Computed values

crystal & system & theory & remark & result \\
\hline
bare GaAs(110) & Cl atom (bonded to Al, and to Ga of the surface) of intact adsorbed AlMe2Cl, coverage 0.74 per nm² & r²SCAN+rVV10 & - & length of the Cl–Al bond 2.29 Å; d(Cl–Ga_surf) 2.45 Å; vertical offset Δz from the highest non-H atom of the pre-adsorption surface 1.5 Å \\
α-cristobalite SiO2(101) with 4.9 single silanols per nm² & Cl atom (in CH3AlClO3; bonded to Al; accepting an H bond from O) of the adsorbed product of the step O-AlMeCl* + O3 → O-AlCl(CH2-OOOH)* (earlier: AlMe2Cl monomer binds at O-H and loses Me as CH4), coverage 0.61 per nm² & r²SCAN+rVV10 & the product may have lower forms & length of the Cl–Al bond 2.15 Å; accepted H-bond length (H···acceptor, O donor) 2.17 Å; vertical offset Δz from the highest non-H atom of the pre-adsorption surface 1.9 Å \\